Within optB88-vdW, Ta4VC5 (R-3m, No. 166) (under biaxial strain of -1% in the (0001) plane) is found to have a D(E) averaged from about 0.2 eV below to about 0.2 eV above EF of 0.390 states/eV per atom. Within GGA-PBEsol, WCo2 (Fd-3m, No. 227) is found to have a D(E) averaged from about 0.2 eV below to about 0.2 eV above EF of 1.603 states/eV per atom, a spin polarisation near the Fermi level of -10.60 %, an isotropic shear modulus μ (Hill approximation) of 164.5 GPa, a Young's modulus E in the Hill approximation of 420.7 GPa, an elastic constant C11 of 499.2 GPa and an elastic constant C12 of 226.2 GPa. beta-titanium was studied in AM05, where its D(E) averaged from about 0.2 eV below to about 0.2 eV above EF equals 2.205 states/eV per atom and its ⟨vF⟩ equals 3.093 10⁵ m/s. Within r²SCAN, Fe3Pt2Ni3 (Pmmm, No. 47) (+1.5% [100]/[010] shear strain) is found to have a D(E) averaged from about 0.2 eV below to about 0.2 eV above EF of 0.508 states/eV per atom, a spin polarisation near the Fermi level of -46.86 % and a largest single-site spin moment (m_max) of 3.242 μ_B. Within r2SCAN+rVV10, Ti4AlGeC2 (P-6m2, No. 187) (under biaxial strain of +2.4% in the (0001) plane) is found to have a D(E) averaged from about 0.2 eV below to about 0.2 eV above EF of 0.375 states/eV per atom. Within GGA-PBEsol, W6RhPt (P4/mmm, No. 123) is found to have a D(E) averaged from about 0.2 eV below to about 0.2 eV above EF of 0.868 states/eV per atom. W2Mo (P-3m1, No. 164) (+1.5% biaxial (0001) strain at constant perpendicular cell length) was studied in GGA-PBE, where its D(E) averaged from about 0.2 eV below to about 0.2 eV above EF equals 0.506 states/eV per atom and its ⟨vF⟩ equals 7.612 10⁵ m/s. In2CuSn (C2/m, No. 12) was studied in GGA-PBEsol, where its D(E) averaged from about 0.2 eV below to about 0.2 eV above EF equals 0.389 states/eV per atom and its ⟨vF⟩ equals 11.11 10⁵ m/s. Within GGA-PBEsol, WNiGe (P4/nmm) is found to have a D(E) averaged from about 0.2 eV below to about 0.2 eV above EF of 0.378 states/eV per atom. Within GGA-PBE, Pd2CuPb (P-6m2, No. 187) (pressurized to 4 GPa) is found to have a D(E) averaged from about 0.2 eV below to about 0.2 eV above EF of 0.558 states/eV per atom. RuFeNiAl (F-43m) (-1.6% uniaxial strain along [111]) was studied in GGA-PBE, where its D(E) averaged from about 0.2 eV below to about 0.2 eV above EF equals 0.810 states/eV per atom, its ⟨vF⟩ equals 2.365 10⁵ m/s, its spin polarisation near the Fermi level equals -63.99 %, its largest single-site spin moment (m_max) equals 2.909 μ_B, its strain energy per atom equals 3.327 meV/atom and its tension-positive uniaxial stress equals -5.152 GPa. Within r2SCAN+rVV10, VTiGe2 (Cmmm, No. 65) (constrained to the HfTiGe2 lattice) is found to have a D(E) averaged from about 0.2 eV below to about 0.2 eV above EF of 0.779 states/eV per atom and a ⟨vF⟩ of 3.051 10⁵ m/s.